Simulation summary

We ran BEEF-vdW on the Ni2Ti2GeSi(110) surface (Pmc21) (9.7 Å thick) and found that its density of states within about 0.2 eV of the Fermi level is 0.869 states/eV per atom.
When the Co2Fe2Ge(0001) surface (R-3m) (8.2 Å thick) is calculated with WC, the density of states within about 0.2 eV of the Fermi level is 0.506 states/eV per atom, the spin polarisation near the Fermi level is -19.41 % and the largest spin moment on one atom is 2.807 μB.